formula, symmetry, system, method, remark, result
Zn₄TeSe₃, #160, -, r2SCAN+rVV10, -, computed smallest direct gap including spin–orbit coupling (SOC) 0.74 eV
Sr₇ZrB₆O₁₈, #148, "Li replacing Sr, site 18f at 0.04 0.46 0.32", r2SCAN with HSE06 band edges, further charges may be stable, "ZPL energy for electron capture by the 0 charge state 4.10 eV; Franck–Condon shift for electron capture at charge 0 1.39 eV; mean phonon energy of the q → q − 1 electron-capture transition with q = 0 82 meV; HR factor S, lower limit (e⁻ capture, charge state 0) 16.8; classical energy barrier to non-radiative electron capture by the defect in charge state 0 1.33 eV; Eem (radiative e⁻ capture, initial charge 0) 2.71 eV"
Mg₃N₂, #167, "(01-12)-oriented surface, Mg termination above N, from the bulk band edges", HSE06 hybrid DFT, -, ionization potential (IP) 4.72 eV
GaAlN2, I-42d, "(101) surface, ending in half a plane of N over Ga", r2SCAN meta-GGA, -, workfunction 5.80 eV
beta-VAgO₃, #8, "C replacing O, site 2a at 0.43 0 0.85", r2SCAN with HSE06 band edges, -, number of unpaired electrons (q = +4) 0.00; number of unpaired electrons (q = +3) 1; number of unpaired electrons (q = +2) 0.00; number of unpaired electrons (q = +1) 1; number of unpaired electrons (q = 0) 0.00; number of unpaired electrons (q = -1) 1
In₃Sc₃WO₁₂, #148, disordered solid solution, r2SCAN meta-GGA, -, volume 11.8 Å³/atom
NaErCl4, P2/c, "(100) surface, ending in half a plane of Na over Cl", r2SCAN+rVV10, -, perpendicular relaxation of the outermost sodium atoms away from the slab's central plane -0.75 angstrom
antifluorite Mg₂Si, -, "Mg monovacancy, in the growth that favours it most", r2SCAN with HSE06 band edges, -, defect formation energy E^f for a mid-gap Fermi level 1.60 eV